Simulation summary

RbZn4P3 (P4/mmm) | r²SCAN | mean Bader basin volume (Rb): 27.8 Å³ | mean Bader basin volume (Zn): 13.7 Å³ | mean Bader basin volume (P): 27.4 Å³
Dy12Re5C15 (P-62m) | r²SCAN | mean Bader basin volume (Dy): 15.7 Å³ | mean Bader basin volume (Re): 20.8 Å³ | mean Bader basin volume (C): 14.1 Å³